Simulation summary

Crystal	Space group	Case	Theory	Remark	Result
HfZrO4	Pc	F on O's site next to Sc on Hf's site, an ordered alloy, in its lowest form at each charge	DD-r2SCAN	the supercell may bias an open shell's anisotropy; not checked against measurements	minimum principal component of the elastic dipole tensor, charge state -1, Fermi level at the valence band maximum (positive for expansion) 0.0 eV; intermediate principal value of the force dipole tensor (elastic dipole, positive for dilation of the crystal) in the -1 charge state, EF at the valence band top 7.0 eV; maximum eigenvalue of the elastic dipole tensor Pij for q = -1 and EF = E_VBM (positive = expansive) 7.6 eV
β-Ga2O3	C2/m	N on O's site next to S on O's site, in its lowest form at each charge	DD-r2SCAN	not checked against measurements	minimum principal component of the elastic dipole tensor, charge state +3, Fermi level at the valence band maximum (positive for expansion) 7.9 eV; intermediate principal value of the force dipole tensor (elastic dipole, positive for dilation of the crystal) in the +3 charge state, EF at the valence band top 15.9 eV; maximum eigenvalue of the elastic dipole tensor Pij for q = +3 and EF = E_VBM (positive = expansive) 31.8 eV
monoclinic hafnia	P2_1/c	complex formed by a substitutional barium impurity at the hafnium site and a substitutional sulfur impurity at the oxygen site (Ba(Hf)–S(O)), ground-state configuration in each charge state	DD-r2SCAN	not checked against measurements	minimum principal component of the elastic dipole tensor, charge state -2, Fermi level at the valence band maximum (positive for expansion) 16.3 eV; intermediate principal value of the force dipole tensor (elastic dipole, positive for dilation of the crystal) in the -2 charge state, EF at the valence band top 40.7 eV; maximum eigenvalue of the elastic dipole tensor Pij for q = -2 and EF = E_VBM (positive = expansive) 51.0 eV
sinoite (disilicon dinitride oxide)	-	complex formed by a substitutional aluminum impurity at the silicon site and a substitutional aluminum impurity at the silicon site (Al(Si)–Al(Si)), ground-state configuration in each charge state	HSE06	the supercell may bias an open shell's anisotropy; not checked against measurements	P_min (q = 0), lowest principal value of the elastic dipole tensor Pij (P > 0 for expansion) 7.3 eV; intermediate principal elastic dipole component, charge 0 (sign convention: positive = expansive) 12.5 eV; highest principal component of the elastic dipole tensor, P_max (charge state 0, positive for expansion of the host) 16.7 eV
wurtzite GaN	P63mc	B on Ga's site next to Fe on Ga's site, in its lowest form at each charge	HSE06	not checked against measurements	P_min (q = 0), lowest principal value of the elastic dipole tensor Pij (P > 0 for expansion) -16.2 eV; intermediate principal elastic dipole component, charge 0 (sign convention: positive = expansive) -16.1 eV; highest principal component of the elastic dipole tensor, P_max (charge state 0, positive for expansion of the host) -14.7 eV
zinc-blende ZnS	F-43m	Na on Zn's site next to a vacancy of Zn, in its lowest form at each charge	r²SCAN	the pair may not be bound; not checked against measurements	minimum principal component of the elastic dipole tensor, charge state -3, Fermi level at the valence band maximum (positive for expansion) 1.2 eV; intermediate principal value of the force dipole tensor (elastic dipole, positive for dilation of the crystal) in the -3 charge state, EF at the valence band top 2.3 eV; maximum eigenvalue of the elastic dipole tensor Pij for q = -3 and EF = E_VBM (positive = expansive) 3.0 eV
corundum (aluminum oxide)	-	complex formed by a substitutional carbon impurity at the aluminum site and a substitutional calcium impurity at the aluminum site (C(Al)–Ca(Al)), ground-state configuration in each charge state	HSE06	the supercell may bias an open shell's anisotropy; not checked against measurements	minimum principal component of the elastic dipole tensor, charge state -1, Fermi level at the valence band maximum (positive for expansion) 10.5 eV; intermediate principal value of the force dipole tensor (elastic dipole, positive for dilation of the crystal) in the -1 charge state, EF at the valence band top 24.0 eV; maximum eigenvalue of the elastic dipole tensor Pij for q = -1 and EF = E_VBM (positive = expansive) 37.9 eV
hexagonal germania	-	complex formed by a substitutional hafnium impurity at the germanium site and an oxygen-site vacancy (Hf(Ge)–V(O)), ground-state configuration in each charge state	HSE06	the pair may not be bound; not checked against measurements	P_min (q = 0), lowest principal value of the elastic dipole tensor Pij (P > 0 for expansion) -0.2 eV; intermediate principal elastic dipole component, charge 0 (sign convention: positive = expansive) 0.2 eV; highest principal component of the elastic dipole tensor, P_max (charge state 0, positive for expansion of the host) 6.3 eV